Calculated properties

Task: estimate the GAM result for InGaS<sub>3</sub> (#169) (external pressure of 1.5 GPa).
Answer: hole mass (harmonic mean over directions) 2.411 m_e

Task: estimate the HSE06+D3(BJ) result for C<sub>12</sub>H<sub>14</sub>Cl<sub>4</sub>N<sub>4</sub>O<sub>2</sub>Pt (#2) (remark: doubtful).
Answer: hole mass (harmonic mean over directions) 4.796 m_e

Task: estimate the r2SCAN+D3(BJ) result for C<sub>6</sub>Al<sub>2</sub>Cl<sub>10</sub>N<sub>2</sub>S<sub>4</sub> (#2) (external pressure of 0.5 GPa).
Answer: hole mass (harmonic mean over directions) 2.960 m_e

Q: What does AM05 give for AgPbI<sub>3</sub> (#63)?
A: The hole mass (harmonic mean over directions) is 0.556 m_e.

Task: estimate the AK13 result for KAuS2O8 (P-1) (remark: doubtful).
Answer: hole mass (harmonic mean over directions) 4.197 m_e

Q: What does rVV10 give for C46H44N6O2 (P-1) (remark: doubtful)?
A: The hole mass (harmonic mean over directions) is 2.233 m_e.

Task: estimate the SCAN result for Al<sub>2</sub>OTe<sub>2</sub> (#44).
Answer: hole mass (harmonic mean over directions) 1.228 m_e

Task: estimate the AM05 result for Sr<sub>2</sub>TeSe<sub>2</sub> (#139) (external pressure of 4 GPa).
Answer: hole mass (harmonic mean over directions) 0.446 m_e

Task: estimate the r2SCAN meta-GGA result for In<sub>3</sub>Al<sub>4</sub>AsP<sub>6</sub> (#160).
Answer: hole mass (harmonic mean over directions) 0.276 m_e

Q: What does TASK give for La<sub>2</sub>TaNbO<sub>8</sub> (#5) (-1.6% isotropic strain within the (100) plane) (remark: doubtful)?
A: The hole mass (harmonic mean over directions) is 2.155 m_e.

Task: estimate the r2SCAN meta-GGA result for MgHgTe<sub>2</sub> (#31).
Answer: hole mass (harmonic mean over directions) 0.431 m_e

Q: What does LAK give for CdMg3S3Se (Amm2)?
A: The hole mass (harmonic mean over directions) is 0.602 m_e.

Task: estimate the mBEEF result for Mg<sub>4</sub>Ge<sub>3</sub>Se<sub>5</sub>Te<sub>2</sub> (#160) (biaxially strained by -3% in the (0001) plane, cell otherwise fixed).
Answer: hole mass (harmonic mean over directions) 0.844 m_e

Task: estimate the LAK result for In<sub>7</sub>N<sub>2</sub>P<sub>5</sub> (#119).
Answer: hole mass (harmonic mean over directions) 0.134 m_e

Q: What does BLYP give for ScHf<sub>2</sub>NbO<sub>8</sub> (#119)?
A: The hole mass (harmonic mean over directions) is 2.580 m_e.

Q: What does DFT (PBEsol) give for Ba3Y4O9 (R3) (+1% biaxial strain in the (10-10) plane)?
A: The hole mass (harmonic mean over directions) is 1.248 m_e, the energy relative to the unstrained cell is 1.803 meV/atom and the mean in-plane stress, positive in tension is 1.903 GPa.

Task: estimate the r2SCAN+D3(BJ) result for C14H18Ag2Cl4N2 (C2/m) (remark: doubtful).
Answer: hole mass (harmonic mean over directions) 2.892 m_e

Task: estimate the vdW-DF-cx result for MoSe<sub>2</sub> (#187) (external pressure of 2 GPa).
Answer: hole mass (harmonic mean over directions) 0.989 m_e
Experimentally, MoSe2 (phase not stated) has a hole mass of 0.75 m_e (monolayer, spin-resolved, heavier of two spin-split valence bands).

Q: What does r2SCAN meta-GGA give for KCO<sub>2</sub>H (#63) (-1% isotropic strain within the (100) plane) (remark: doubtful)?
A: The hole mass (harmonic mean over directions) is 2.809 m_e.

Q: What does r2SCAN meta-GGA give for BaSrTiS<sub>4</sub> (#11) (remark: doubtful)?
A: The hole mass (harmonic mean over directions) is 1.172 m_e.

Task: estimate the r2SCAN meta-GGA result for GaAl<sub>4</sub>BP<sub>6</sub> (#8).
Answer: hole mass (harmonic mean over directions) 0.393 m_e

Q: What does DFT-LDA give for wurtzite-stannite MgCu<sub>2</sub>SiS<sub>4</sub> (+0.75% isotropic strain within the (100) plane)?
A: The hole mass (harmonic mean over directions) is 0.844 m_e.

Task: estimate the TASK result for GeSnSSe (#25) (remark: doubtful).
Answer: hole mass (harmonic mean over directions) 0.161 m_e

Task: estimate the r2SCAN meta-GGA result for PdGeS (#29) (remark: doubtful: the gap is so narrow that the bands may be inverted).
Answer: hole mass (harmonic mean over directions) 0.369 m_e

Q: What does DFT-LDA give for Al6Si5 (R-3c) (-1% uniaxial strain along [0001])?
A: The hole mass (harmonic mean over directions) is 0.350 m_e, the energy relative to the unstrained cell is 0.892 meV/atom and the uniaxial stress, positive in tension is -1.518 GPa.

Q: What does DFT-LDA give for Ag2BiSbS2Cl4 (Amm2)?
A: The hole mass (harmonic mean over directions) is 0.754 m_e.

Q: What does r2SCAN meta-GGA give for Mg<sub>3</sub>Zn<sub>3</sub>S<sub>2</sub>Se<sub>4</sub> (#156) (external pressure of 1 GPa)?
A: The hole mass (harmonic mean over directions) is 0.467 m_e.

Task: estimate the optB88-vdW result for anti-La2O3-type Mg<sub>3</sub>N<sub>2</sub>.
Answer: hole mass (harmonic mean over directions) 0.392 m_e

Q: What does r2SCAN meta-GGA give for TiSSe<sub>4</sub>O<sub>12</sub> (#2)?
A: The hole mass (harmonic mean over directions) is 1.254 m_e.

Task: estimate the DFT (PBEsol) result for Zr<sub>3</sub>Pt<sub>2</sub>NiSi<sub>3</sub> (#156).
Answer: hole mass (harmonic mean over directions) 1.248 m_e, shear modulus (Hill average) 71.66 GPa, Young's modulus (Hill average) 187.7 GPa, elastic constant C11 260.1 GPa and elastic constant C12 119.0 GPa

Q: What does HSE06 hybrid DFT give for wolframite-type GaTaO<sub>4</sub> (+2% isotropic strain within the (010) plane) (remark: doubtful)?
A: The hole mass (harmonic mean over directions) is 2.753 m_e.

Task: estimate the PBEsol+D3 result for orthorhombic tridymite (SiO<sub>2</sub>) (#20) (shear strain of +3.6% between the [001] and [100] directions) (remark: doubtful).
Answer: hole mass (harmonic mean over directions) 2.843 m_e